With r²SCAN, of the electrons alone, at long wavelengths, we obtain for ordered Hg₀.₂Cd₀.₈Te [No. 160] a refractive index of 2.947 and a birefringence of 0.077.
Calculations on the strontium hafnium oxide Sr₆HfO₈ [No. 225] with r²SCAN0, of the electrons alone, at long wavelengths yield a refractive index of 1.758 and a birefringence of 0.000.
With r²SCAN, of the electrons alone, at long wavelengths, we obtain for orthorhombic BiTaO₄ a refractive index of 2.313 and a birefringence of 0.063.
Measurements on SiO2 (P3221) find a refractive index of 1.553 (quartz, at 589.3 nm, 293 K) and a size of the birefringence of 0.009 (quartz, amethyst quartz). With r²SCAN, of the electrons alone, at long wavelengths, we obtain for quartz (SiO₂) [No. 154] a refractive index of 1.543 and a birefringence of 0.009.
With r²SCAN0, of the electrons alone, at long wavelengths, we obtain for the strontium zinc zirconium oxide SrZnZr₇O₁₆ [No. 1] a refractive index of 2.005 and a birefringence of 0.045.
With HSE06, on the structure from r²SCAN+U, of the electrons alone, at long wavelengths, we obtain for MnZr(BO₃)₂ [No. 148] a refractive index of 1.866 and a birefringence of 0.103.
Measurements on Y2Si2O7 (phase not stated) find a refractive index of 1.744 (at 589 nm, greatest principal value). With r²SCAN, of the electrons alone, at long wavelengths, we obtain for gamma-Y₂Si₂O₇ a refractive index of 1.757 and a birefringence of 0.055.
With HSE06, of the electrons alone, at long wavelengths, we obtain for the magnesium vanadium oxide MgVO₃ [No. 63] a refractive index of 1.724 and a birefringence of 0.144.
Calculations on the scandium gallium oxide Sc₃Ga₅O₁₂ [No. 230] with HSE06, of the electrons alone, at long wavelengths yield a refractive index of 1.976 and a birefringence of 0.000.
Calculations on monoclinic fergusonite LuNbO₄ with HSE06, of the electrons alone, at long wavelengths yield a refractive index of 2.075 and a birefringence of 0.111.
Calculations on the magnesium hafnium nitride MgHfN₂ [No. 141] with HSEsol, of the electrons alone, at long wavelengths yield a refractive index of 2.645 and a birefringence of 0.073.
Calculations on marcasite-type RuAs₂ [No. 58] with r²SCAN, of the electrons alone, at long wavelengths yield a refractive index of 4.425 and a birefringence of 0.742.
With r²SCAN, of the electrons alone, at long wavelengths, we obtain for the barium bismuth indium sulfide Ba₂BiInS₅ [No. 36] a refractive index of 2.500 and a birefringence of 0.236.
As measured, SnO2 (P42/mnm) has a refractive index of 2.09 (at 589 nm) and a size of the birefringence of 0.097 (cassiterite (rutile), at 589 nm). Calculations on rutile SnO₂ [No. 136] with r²SCAN, of the electrons alone, at long wavelengths yield a refractive index of 2.029 and a birefringence of 0.086.